Task: estimate the DFT (r2SCAN) result for AgBa₂Br₅ in C2/c (remark: without LO-TO splitting).
Answer: ω_max(Γ) 131 cm-1

Task: estimate the DFT (r2SCAN) result for ordered Sn₀.₅Si₀.₅P in I4̄2d (on the lattice of ZnSiP2) (remark: without LO-TO splitting).
Answer: ω_max(Γ) 574 cm-1

Q: What does SevenNet-0+D3(BJ) (machine-learned potential) give for Na₂CdSiSe₂Te₂ in C2 (on the lattice of Ag2CdSiSe2Te2) (remark: without LO-TO splitting)?
A: The ω_max(Γ) is 453 cm-1.

Q: What does HISS give for Pb₃HgS₂Se₂ in R3m (remark: without LO-TO splitting)?
A: The ω_max(Γ) is 238 cm-1.

Task: estimate the MACE-MPA-0 (machine-learned potential) result for IrPtGeSi in Pmc21 (remark: without LO-TO splitting).
Answer: ω_max(Γ) 383 cm-1

Q: What does DFT-PBEsol give for ScIr₃ in Pm3̄m (on the lattice of TiIr3) (remark: without LO-TO splitting)?
A: The ω_max(Γ) is 294 cm-1.

Task: estimate the PET-OMAD-S (machine-learned potential) result for LiYPtSn in F4̄3m (remark: without LO-TO splitting).
Answer: ω_max(Γ) 324 cm-1

Task: estimate the DFT (r2SCAN) result for sodium nickel dioxide (NaNiO₂) in P2₁/c (+4.5% shear strain between [100] and [010]) (remark: without LO-TO splitting).
Answer: ω_max(Γ) 585 cm-1

Task: estimate the HSE12s result for MgCuAl in I4mm (remark: without LO-TO splitting).
Answer: ω_max(Γ) 263 cm-1

Task: estimate the DFT (r2SCAN) result for BeZn₄S₅ in I4̄m2 (+2.4% biaxial strain in the (001) plane, other dimensions held) (remark: without LO-TO splitting).
Answer: ω_max(Γ) 535 cm-1

Q: What does SevenNet-0 (machine-learned potential) give for Gd₃AlC in Pm3̄m (remark: without LO-TO splitting)?
A: The ω_max(Γ) is 376 cm-1.

Q: What does DFT (r2SCAN) give for Zn₄Si₃GeN₈ in P1 (remark: without LO-TO splitting)?
A: The ω_max(Γ) is 919 cm-1.

Q: What does PET-OMat-S+D3(BJ) (machine-learned potential) give for Sn₃Pt₂S₈Se₂ in P3m1 (-1% uniaxial strain along [11-20]) (remark: without LO-TO splitting)?
A: The ω_max(Γ) is 349 cm-1.

Task: estimate the SevenNet-l3i5 (machine-learned potential) result for MgHgS2 in Pmn21 (on the lattice of MgHgSe2) (remark: without LO-TO splitting).
Answer: ω_max(Γ) 295 cm-1

Q: What does SOGGA give for AgAu₂PSe₄ in I222 (at 1.5 GPa) (remark: without LO-TO splitting)?
A: The ω_max(Γ) is 394 cm-1.

Q: What does DFT-PBEsol give for In2Al3As3P2 in Imm2 (remark: without LO-TO splitting)?
A: The ω_max(Γ) is 409 cm-1.